According to LAK on r²SCAN geometries, an In atom (bonded to 6 O; 3.11 Å from the defect) at interstitial H (charge -1; as a hydroxyl; nearest metals In at 2.3 Å, In at 2.6 Å, In at 2.7 Å, In at 2.9 Å and In at 3.0 Å) in a-In₂O₃ (remark: such values missed their lab check, which had only other elements; a learned potential made the glass; metals trap two of the electrons, and in HSE06 such forms are almost never as stable as charge +1; includes a lasting rearrangement of the glass) has a ¹¹⁵In NMR quadrupolar coupling parameter C_Q of 153 MHz.
According to HSE06-D3(BJ), the band of the Si-N stretch of NH2 bonded to Si (mixed with the motion of the slab's own bonds; 2 modes per cell) at the reacting site after the step N-H* + RuCp2 → N-Ru(C5H5)* + CpH on β-Si3N4(0001) with 6.0 NH2 and 6.0 NH per nm² (1.5 nm² cell) (remark: the product may have lower forms) has a mean bond distance of the stretching bonds of 1.709 angstrom.
At the LAK on r²SCAN geometries level, a Zn atom (bonded to 4 O; to 5 O without the defect; 2.29 Å from the defect) at an O vacancy with one H 2.4 Å away (charge -1; as H on metal; the missing O was bonded to 4 Zn; the metals nearest to the vacant site are Zn at 1.6 Å, Zn at 1.6 Å, Zn at 1.8 Å, Zn at 2.3 Å and Zn at 3.2 Å) in amorphous ternary oxide containing gallium and zinc in a mole ratio of 1 to 5 (remark: such values missed their lab check; a learned potential made the glass; the structure isn't a minimum in HSE06; it may ionize in a larger cell; metals trap two of the electrons, and in HSE06 such forms are almost never as stable as charge +1) shows a zinc-67 quadrupolar coupling C_Q of 17.3 MHz.
According to PW6B95-D3(BJ)//ωB97X-D3(BJ), the gas-phase protolysis SiHBr3 + H2 → SiH2Br2 + HBr has an enthalpy of reaction at 298 K of 76.1 kJ mol⁻¹.
At the binary-encounter-Bethe (BEB) theory on G0W0 levels//ωB97X-D3(BJ) level, gaseous GeF4(PMe3) (name: tetrafluoro(trimethylphosphine)germanium) (remark: not checked against measurements) shows a total electron impact ionisation cross-section at 12 eV of 0.113 Å², a total electron impact ionisation cross-section at 15 eV of 0.793 Å², a total electron impact ionisation cross-section at 20 eV of 4.53 Å², a total electron impact ionisation cross-section at 30 eV of 11.0 Å², a total electron impact ionisation cross-section at 50 eV of 17.1 Å² and a total electron impact ionisation cross-section at 70 eV of 19.0 Å².
According to LAK + defect scattering theory, the rearranged defect that replaces one Al with C in Al1 Li1 (Fd3̄m, No. 227) (remark: not checked against measurements; may depend on the cell's size; may not be converged with the cell's size) has a specific residual resistivity (dilute limit) of 494 μΩ cm per at.%.
According to r²SCAN + transition-state theory with a kT/h prefactor, an O vacancy near the interface of amorphous HfO2 on amorphous SiO2 (1.4 Å into the amorphous SiO2 from interface 2, total charge +1, reaction: H in the O vacancy → the vacancy + H on a nearby anion) (remark: one path at one site in one model; an end point may not be fully relaxed; may include a change elsewhere in the stack; more than one step, with one saddle converged; the reactants have a lower arrangement; not checked against measurements) has a common logarithm of the forward rate coefficient in s⁻¹, with zero-point correction, at 125 °C of -25.1 and a common logarithm of the forward rate coefficient in s⁻¹, with zero-point correction, at 400 °C of -9.3.
At the PBEsol on HSE06 geometries level, the vacancy-Te pair (V_P–Te_P) in Ga1 P1 (charge +1, spin 1/2, about C1 symmetry, nucleus: Ga with 3 P at 2.36 to 2.44 Å and 1 Ga at 2.70 Å, 3.74 Å from the atom with the most spin) (remark: this charge is never the stable one; the isotropic part lacks core polarization) shows an A_iso(⁶⁹Ga) of 231 MHz and a dipolar hyperfine coupling T(⁶⁹Ga) (A∥ = A_iso + 2T) of 10.9 MHz.